| crystal | symmetry | case | method | remark | result |
|---|---|---|---|---|---|
| I2Li4PbSe2 | P4/mmm | neutral lead antisite on the iodine site (PbI) (8-fold site), 36-atom cell | PBE+D3(BJ) | - | total spin moment m_s of the cell 2.926 μ_B; maximum atom-resolved spin moment 1.264 μ_B |
| Sb2SnTe4 | - | bismuth substituting for tin (BiSn) in a sheet, under +1% of biaxial strain in its plane, 1 in 4 | rVV10 | doubtful | total spin moment m_s of the cell 0.316 μ_B; maximum atom-resolved spin moment 0.032 μ_B |
| ordered Ga0.5Sc0.5N | P-4m2 | neutral vacancy on the nitrogen sublattice (VN), 32-atom cell | HSEsol | doubtful | total spin moment m_s of the cell 1 μ_B |
| Hg2Se5TeZn4 | P3m1 | thallium substituting for mercury (TlHg) (next to 4 Se), 25% Tl | DFT-PBEsol | doubtful: the moment doesn't fit the electron count, so bands are partly filled on this k-mesh | total spin moment m_s of the cell 0.616 μ_B; maximum atom-resolved spin moment 0.145 μ_B |
| ordered SnS1.5Se0.5 | Ima2 | iron substituting for tin (FeSn) (next to 5 S and 1 Se), 1 in 8 | WC | - | total spin moment m_s of the cell 2 μ_B; maximum atom-resolved spin moment 1.817 μ_B |
| tetragonal scheelite bismuth vanadate | - | neutral vanadium self-interstitial, 24-atom cell | DFT-r2SCAN | - | total spin moment m_s of the cell 3 μ_B; maximum atom-resolved spin moment 1.445 μ_B |
| magnesium oxide (MgO) | I4/mmm | nitrogen substituting for oxygen (NO), under +0.8% of biaxial strain in the (001) plane, 1 in 27 | DFT (LDA) | - | total spin moment m_s of the cell 1 μ_B; maximum atom-resolved spin moment 0.575 μ_B |
| CdIn2O6Zn2 | R3m | gold substituting for zinc (AuZn) (site 1 of 2), 1 in 8 | vdW-DF-cx | doubtful: the moment doesn't fit the electron count, so bands are partly filled on this k-mesh | total spin moment m_s of the cell 0.556 μ_B; maximum atom-resolved spin moment 0.233 μ_B |
| ordered LiTa0.5Nb0.5O3 | R3 | tungsten substituting for niobium (WNb), 1 in 4 | DFT-PBEsol | doubtful | total spin moment m_s of the cell 0.331 μ_B; maximum atom-resolved spin moment 0.168 μ_B |
| ordered W0.5Mo0.5S1.25Se0.75 | P3m1 | neutral vacancy on the tungsten sublattice (VW) (next to 6 S), 48-atom cell | rVV10 | doubtful | total spin moment m_s of the cell 0.263 μ_B; maximum atom-resolved spin moment 0.030 μ_B |
| γ-silicon nitride | - | neutral nitrogen self-interstitial (N_{i}), 28-atom cell | HSEsol | doubtful | total spin moment m_s of the cell 0.000 μ_B; maximum atom-resolved spin moment 0.000 μ_B |
| lithium cyanamide (Li2CN2) | I4/mmm | sulfur substituting for nitrogen (SN), 1 in 18 | DFT-PBE | doubtful: the moment doesn't fit the electron count, so bands are partly filled on this k-mesh | total spin moment m_s of the cell 0.852 μ_B; maximum atom-resolved spin moment 0.132 μ_B |
| BiSbSe2Te | - | P substituting for Te in a sheet, 1 in 7 | DFT (LDA) | doubtful | total spin moment m_s of the cell 0.277 μ_B; maximum atom-resolved spin moment 0.031 μ_B |
| InN3ScY | Pmmm | neutral vacancy on the scandium sublattice (VSc), 24-atom cell | DFT-PBE | doubtful | total spin moment m_s of the cell 0.905 μ_B |
| ordered W0.5Mo0.5Se1.5Te0.5 | P3m1 | iron substituting for molybdenum (FeMo) (next to 6 Se), 1 in 6 | rev-vdW-DF2 | - | total spin moment m_s of the cell 1.922 μ_B; maximum atom-resolved spin moment 1.333 μ_B |
| ordered Mg0.25Zn0.75O | Cm | manganese substituting for zinc (MnZn) (site 1 of 3), under -2.4% of biaxial strain in the (11-20) plane, 1 in 12 | DFT-PBEsol | - | total spin moment m_s of the cell 4.969 μ_B; maximum atom-resolved spin moment 3.750 μ_B |